Compound, Space group, Case, Theory, Remark, Gallium-69 hyperfine parameter along the principal axis of weakest coupling [MHz], Intermediate-magnitude principal value of the ⁶⁹Ga hyperfine tensor [MHz], Principal value of A(⁶⁹Ga) with the greatest magnitude [MHz]
monoclinic gallium sesquioxide, -, "interstitial O (O(i)), charge -1, spin 1/2, about Ci symmetry, nucleus: Ga with 6 O at 1.93 to 2.15 Å, 2.53 Å from the atom with the most spin, mean of 2 alike", HSE06 hybrid DFT, this charge is never the stable one; the isotropic part lacks core polarization, -31.7, -32.2, -34.6
monoclinic indium gallium zinc oxide, P2/m, "F–H defect pair (F(i)–H(i)), Ga and Zn ordered in rows, charge +1, spin 1/2, about C1 symmetry, nucleus: Ga with 4 O at 1.81 to 1.86 Å, 2.6 Å from the atom with the most spin", HSE06 hybrid DFT, "a lower, rearranged state exists; the isotropic part lacks core polarization", -46.9, -48.1, -50.0
gallium mononitride, -, "Ni at an interstitial site (Ni(i)), charge +2, spin 1, about C3v symmetry, nucleus: Ga with 4 N at 1.84 to 2.06 Å and 1 Ni at 2.29 Å, 2.29 Å from the atom with the most spin, mean of 3 alike", HSE06 hybrid DFT, the isotropic part lacks core polarization, -17.3, -19.2, -19.5
gallium monophosphide, -, "gallium–phosphorus divacancy (V(Ga)–V(P)), charge +1, spin 1/2, about Cs symmetry, nucleus: Ga with 4 P at 2.31 to 2.41 Å, 4.48 Å from the atom with the most spin, mean of 2 alike", HSE06 hybrid DFT, the isotropic part lacks core polarization, -15.9, -16.2, -17.4
gallium monoarsenide, -, "Ga-site P (P(Ga)), charge +1, spin 1/2, about C3v symmetry, nucleus: Ga with 4 As at 2.44 to 2.49 Å, 2.49 Å from the atom with the most spin, mean of 3 alike", HSE06 hybrid DFT, "rough, as it's sensitive to the k-mesh; the isotropic part lacks core polarization", -17.1, -18.0, -18.7